Task: estimate the r²SCAN+rVV10 result for an F atom (bonded to Al of the surface; one of 2 alike) of reacted SiF2 (split into Si (on O) and 2 × F (on Al)) on bare, unpassivated (0001) surface of the α polymorph of Al2O3 (coverage 0.73 per nm²) (remark: other products may be lower).
Answer: adsorbate–surface F–Al bond length 1.65 Å and z coordinate relative to the highest non-hydrogen atom of the slab without adsorbate 2.2 Å